Calculated properties

According to r2SCAN+rVV10, an α-In2Se3-type monolayer of Ga2S3 at the transition state of uniform reversal with its dipole opposite to the polar form's (the polar form is taken with its fourfold metal below and sixfold above, in an applied vertical field D/ε0, positive upward, atoms held fixed) (remark: not checked against measurements) has an energy at 2 V/nm minus that of the polar form in the same field of 69.15 meV per 5-atom cell.